Calculated properties

[r2SCAN] alpha-SrSiO3, scandium incorporated on the strontium sublattice (site 1 of 2), 1 in 6: net spin moment of the cell = 1 μB, largest spin moment on one atom = 0.604 μB
[r2SCAN] MgSe (Pmmn), Ag substituting for Mg (site 2 of 2), 1 in 24: net spin moment of the cell = 1 μB, largest spin moment on one atom = 0.200 μB
[EV93] Be2La2O5 (C2/c), bromine incorporated on the oxygen sublattice (site 3 of 4), 1 in 20: net spin moment of the cell = 0.999 μB, largest spin moment on one atom = 0.255 μB
[rVV10] orthorhombic SiS2, lithium incorporated on the silicon sublattice, 1 in 12: net spin moment of the cell = 1 μB, largest spin moment on one atom = 0.298 μB
[HLE16] O1-NiO2 (P-3m1), boron incorporated on the oxygen sublattice, 1 in 18: net spin moment of the cell = 0.999 μB, largest spin moment on one atom = 0.475 μB
[r2SCAN] Cs5Nb2S4Cl9 (Immm), Te substituting for Cl (site 2 of 3), 1 in 18: net spin moment of the cell = 1 μB, largest spin moment on one atom = 0.354 μB
[r2SCAN] Y3Sc2InN6 (P-3m1), neutral native nitrogen interstitial, 36-atom cell: net spin moment of the cell = 1 μB, largest spin moment on one atom = 0.166 μB
[MS1] Cs2RuCl2Br4 (I4/mmm), neutral vacancy on the chlorine sublattice, 36-atom cell: net spin moment of the cell = 6.997 μB, largest spin moment on one atom = 1.477 μB
[HSE06] Ca2FeIrO6 (C2/m), tin incorporated on the iridium sublattice, 1 in 4 (remark: not the ground state; doubtful): net spin moment of the cell = 13 μB, largest spin moment on one atom = 4.184 μB
[SOGGA11] Mg3Zn4S2Se5 (R3m), neutral vacancy on the zinc sublattice (site 3 of 4), 42-atom cell (remark: doubtful: the moment doesn't fit the electron count, so bands are partly filled on this k-mesh): net spin moment of the cell = 1 μB, largest spin moment on one atom = 0.180 μB
[DD-RSH-CAM] Sr3In2As4 (C2/m), neutral vacancy on the strontium sublattice (5-fold site), 27-atom cell (remark: doubtful): net spin moment of the cell = 0.250 μB, largest spin moment on one atom = 0.114 μB
[PBEsol] MgSc2SnN4 (Pmm2), cadmium incorporated on the scandium sublattice (site 1 of 2), 1 in 8 (remark: doubtful: the moment doesn't fit the electron count, so bands are partly filled on this k-mesh): net spin moment of the cell = 0.629 μB, largest spin moment on one atom = 0.112 μB
[MGGAC] GeI2 (P63mc), gallium incorporated on the germanium sublattice, 1 in 8: net spin moment of the cell = 1.01 μB, largest spin moment on one atom = 0.363 μB
[r2SCAN+rVV10] Mn2Ge (P63/mmc), arsenic incorporated on the manganese sublattice (11-fold site), 1 in 24 (remark: doubtful): net spin moment of the cell = 74.21 μB
[PBEsol] Rb4HfTe4 (I-42m), phosphorus incorporated on the tellurium sublattice, 1 in 16: net spin moment of the cell = 1 μB, largest spin moment on one atom = 0.359 μB
[BEEF-vdW] zircon-type ZrSiO4, cadmium incorporated on the zirconium sublattice, 1 in 6 (remark: doubtful: the moment doesn't fit the electron count, so bands are partly filled on this k-mesh): net spin moment of the cell = 1.797 μB, largest spin moment on one atom = 0.139 μB
[optB88-vdW] NiNbO4 (I41md), neutral vacancy on the niobium sublattice, 36-atom cell: net spin moment of the cell = 6.991 μB, largest spin moment on one atom = 0.854 μB
[r2SCAN+rVV10] Pb3O4 (Pbam), iron incorporated on the lead sublattice (site 2 of 2), 1 in 12 (remark: doubtful: it relaxed to a cell whose proportions differ from the given one's by over 8%): net spin moment of the cell = 4 μB, largest spin moment on one atom = 3.411 μB
[AM05] ordered CsSrAs0.5Sb0.5 (P4mm), neutral strontium on the cesium site (14-fold site), 24-atom cell (remark: doubtful): net spin moment of the cell = 0.001 μB, largest spin moment on one atom = 0.000 μB
[MVS] CaV2O6 (C2/m), carbon incorporated on the oxygen sublattice (site 3 of 3), 1 in 18: net spin moment of the cell = 1.975 μB
[r2SCAN] pyrite-type GeN2, rhenium incorporated on the germanium sublattice, 1 in 8: net spin moment of the cell = 3 μB
[PBEsol] LiGaSi2O6 (C2/c), Sb substituting for Si, 1 in 8: net spin moment of the cell = 1 μB, largest spin moment on one atom = 0.184 μB
[r2SCAN+D3(BJ)] BeZn3Se4 (R3m), Sb substituting for Se (site 4 of 4), 1 in 16 (remark: doubtful: the moment doesn't fit the electron count, so bands are partly filled on this k-mesh): net spin moment of the cell = 0.778 μB, largest spin moment on one atom = 0.158 μB
[PBEsol] scheelite-type SrMoO4 (I41/a), K substituting for Sr, 1 in 8 (remark: doubtful: the moment doesn't fit the electron count, so bands are partly filled on this k-mesh): net spin moment of the cell = 0.719 μB, largest spin moment on one atom = 0.038 μB